Computed values

NbZrSc$_{2}$O (P4/mmm, #123) | DFT (r2SCAN) | elastic modulus c$_{11}$ 187 GPa | elastic modulus c$_{12}$ 97.5 GPa | elastic modulus c$_{13}$ 90.6 GPa | elastic modulus c$_{33}$ 191 GPa | elastic modulus c$_{44}$ 88.4 GPa | elastic modulus c$_{66}$ 73.7 GPa
Hf2Cr4Al3C3 (C2/c) | DFT (r2SCAN) | elastic modulus c$_{44}$ 130 GPa | elastic modulus c$_{55}$ 132 GPa | elastic modulus c$_{66}$ 141 GPa | elastic modulus c$_{15}$ -2.0 GPa | elastic modulus c$_{25}$ -4.9 GPa | elastic modulus c$_{35}$ -2.9 GPa
Sn$_{2}$SeS$_{3}$ (Cm, #8) | r2SCAN+rVV10 | elastic modulus c$_{44}$ 39.3 GPa | elastic modulus c$_{55}$ 26.0 GPa | elastic modulus c$_{66}$ 16.5 GPa | elastic modulus c$_{15}$ -10.0 GPa | elastic modulus c$_{25}$ -9.0 GPa | elastic modulus c$_{35}$ -32.0 GPa
C2H8Cl2CuN4 (C2/c) | r2SCAN+rVV10 | elastic modulus c$_{46}$ -4.3 GPa
MoW$_{3}$ (I4/mmm, #139) | DFT (r2SCAN) | elastic modulus c$_{11}$ 505 GPa | elastic modulus c$_{12}$ 228 GPa | elastic modulus c$_{13}$ 190 GPa | elastic modulus c$_{33}$ 548 GPa | elastic modulus c$_{44}$ 137 GPa | elastic modulus c$_{66}$ 170 GPa
C$_{6}$H$_{6}$N$_{4}$O$_{8}$ (P$\bar{1}$, #2) | r2SCAN+rVV10 | elastic modulus c$_{24}$ 0.6 GPa | elastic modulus c$_{25}$ -1.4 GPa | elastic modulus c$_{26}$ 1.6 GPa | elastic modulus c$_{34}$ -0.3 GPa | elastic modulus c$_{35}$ -0.6 GPa | elastic modulus c$_{36}$ -3.1 GPa
Ni$_{4}$ZrHf$_{2}$As$_{4}$ (Pm, #6) | DFT (r2SCAN) | elastic modulus c$_{44}$ 78.4 GPa | elastic modulus c$_{55}$ 58.1 GPa | elastic modulus c$_{66}$ 76.3 GPa | elastic modulus c$_{15}$ -1.8 GPa | elastic modulus c$_{25}$ -7.5 GPa | elastic modulus c$_{35}$ -11.1 GPa
Nb2RuIr (P4/mmm) | DFT (r2SCAN) | elastic modulus c$_{11}$ 308 GPa | elastic modulus c$_{12}$ 230 GPa | elastic modulus c$_{13}$ 216 GPa | elastic modulus c$_{33}$ 396 GPa | elastic modulus c$_{44}$ 86.8 GPa | elastic modulus c$_{66}$ 66.3 GPa
SnSrSe$_{3}$ (Pnma, #62) | r2SCAN+rVV10 | elastic modulus c$_{44}$ 30.8 GPa | elastic modulus c$_{55}$ 26.2 GPa | elastic modulus c$_{66}$ 35.3 GPa
Co$_{2}$FeMgC (C2/m, #12) | DFT (r2SCAN) | elastic modulus c$_{11}$ 258 GPa | elastic modulus c$_{12}$ 106 GPa | elastic modulus c$_{13}$ 48.8 GPa | elastic modulus c$_{22}$ 266 GPa | elastic modulus c$_{23}$ 63.6 GPa | elastic modulus c$_{33}$ 307 GPa
Ir$_{4}$MnLa$_{2}$Ge$_{3}$ (P$\bar{4}$m2, #115) | DFT (r2SCAN) | elastic modulus c$_{11}$ 203 GPa | elastic modulus c$_{12}$ 138 GPa | elastic modulus c$_{13}$ 121 GPa | elastic modulus c$_{33}$ 215 GPa | elastic modulus c$_{44}$ 58.6 GPa | elastic modulus c$_{66}$ 53.6 GPa
Pt$_{4}$Pd$_{2}$Y$_{2}$B (I4/mmm, #139) | DFT (r2SCAN) | elastic modulus c$_{11}$ 198 GPa | elastic modulus c$_{12}$ 183 GPa | elastic modulus c$_{13}$ 146 GPa | elastic modulus c$_{33}$ 231 GPa | elastic modulus c$_{44}$ -1.0 GPa | elastic modulus c$_{66}$ 42.1 GPa
AlGa$_{2}$PtSc$_{3}$Ge$_{2}$ (Amm2, #38) | DFT (r2SCAN) | elastic modulus c$_{11}$ 202 GPa | elastic modulus c$_{12}$ 72.1 GPa | elastic modulus c$_{13}$ 75.8 GPa | elastic modulus c$_{22}$ 154 GPa | elastic modulus c$_{23}$ 80.9 GPa | elastic modulus c$_{33}$ 172 GPa
TlC$_{6}$OF$_{5}$ (P$\bar{1}$, #2) | r2SCAN+rVV10 | elastic modulus c$_{24}$ -7.9 GPa | elastic modulus c$_{25}$ -3.3 GPa | elastic modulus c$_{26}$ 6.9 GPa | elastic modulus c$_{34}$ -3.3 GPa | elastic modulus c$_{35}$ 7.5 GPa | elastic modulus c$_{36}$ 1.8 GPa
Ba3RhPd (P21/m) | DFT (r2SCAN) | elastic modulus c$_{44}$ 12.1 GPa | elastic modulus c$_{55}$ 6.9 GPa | elastic modulus c$_{66}$ 10.3 GPa | elastic modulus c$_{15}$ -3.9 GPa | elastic modulus c$_{25}$ 1.3 GPa | elastic modulus c$_{35}$ -5.2 GPa
Al$_{3}$Cu$_{2}$NiZr$_{2}$Y (Amm2, #38) | DFT (r2SCAN) | elastic modulus c$_{44}$ 59.7 GPa | elastic modulus c$_{55}$ 98.2 GPa | elastic modulus c$_{66}$ 81.2 GPa